Calculated properties

- MFM capacitor at V = 0 (film: Pca21 Hf<sub>0.5</sub>Zr<sub>0.5</sub>O<sub>2</sub> (001), both electrodes: TiN (111) with Ti termination), 8 cation planes thick, ordered alloy, rock-salt TiN strained to fit the film, abrupt single-domain model, polarization counted from cubic fluorite, with Sc in place of all the outermost cations and 1/2 O removed for each outermost cation at its top interface, polarized toward the top interface: LDA on r2SCAN+rVV10 geometries (remark: not checked against measurements; a band edge may be pinned at the Fermi level; electrons in the film probably pin an interface's barrier; the film became distorted at an interface; the reference film became distorted at an interface) top-interface n-type SBH change from its stoichiometric value -0.01 eV